PBE0-D3(BJ)//ωB97X-D3(BJ) predicts that the complex between the products Ir(CH<sub>3</sub>O)<sub>2</sub>F<sub>4</sub> and HF of the gas-phase Ir(CH<sub>3</sub>O)F<sub>5</sub> + CH<sub>3</sub>OH protolysis (spin-3/2 state) (remark: not checked against measurements; strong spin-orbit coupling is left out) has a ΔH(298 K) relative to separated reactants of -77.3 kJ/mol.